Computed values

| crystal | symmetry | system | functional | remark | result |
|---|---|---|---|---|---|
| V$_2$SeS | No. 44 | - | PET-MAD-S 1.6 (machine-learned potential) | - | formation energy per atom -0.73 eV/atom |
| Ru2Ga | P63/mmc | - | MACE-MPA-0 (machine-learned potential) | - | volume per atom 14.1 Å³ per atom |
| zinc-blende SiGe | - | under biaxial strain of -1.5% in the (001) plane | PBE | - | volume per atom 21.7 Å³ per atom |
| Fe$_7$Ca$_2$AsP$_3$ | No. 31 | - | PBE | - | max. atomic spin moment m$_s$ 2.290 μ_B |
| InSc$_3$N$_4$ | No. 166 | uniaxial strain ∥ [0001]: -3% | LDA | - | computed bandgap 0.59 eV |
| NbTaLi$_2$O$_6$ | No. 148 | uniaxial strain ∥ [11-20]: +1% | PBEsol | - | strain energy per atom 0.611 meV per atom; stress along the uniaxial loading direction (positive for tension) 2.187 GPa |
| CoMnSrAs$_2$ | No. 119 | under biaxial strain of -1.6% in the (001) plane | PBEsol | - | unit-cell edge length a 3.831 Å; cell length c 12.19 Å; crystallographic density D$_x$ 6.524 g cm⁻³; mean distance to the closest neighbouring atom 2.507 Å; d$_{min}$(As–first shell) 2.333 Å; maximum distance from As to its first-shell neighbors 2.333 Å |
| Na$_3$AsSe$_4$ | No. 114 | under biaxial strain of +0.75% in the (001) plane | PET-OMat-S (machine-learned potential) | - | volume per atom 26.1 Å³ per atom |
| α-molybdenum trioxide | No. 62 | - | WC | doubtful: it includes the strain energy of another functional's geometry | ΔE (vs. Cmcm phase) -15.11 meV per atom |
| Re$_3$Te$_2$Se$_2$Br | - | ultrathin sheet, in-plane strain: +1%, biaxial | HSE06@PBE | - | electron affinity (EA) 4.73 eV |
| Al$_2$NiNb | No. 119 | +2% [100] uniaxial strain, lateral dimensions fixed | PBE | - | mean distance to the closest neighbouring atom 2.717 Å; d$_{min}$(Ni–first shell) 2.717 Å; maximum distance from Ni to its first-shell neighbors 2.839 Å |
| Pb$_2$Cd$_4$S$_3$Se$_3$ | No. 156 | - | MACE-MPA-0 (machine-learned potential) | - | formation energy per atom -0.54 eV/atom |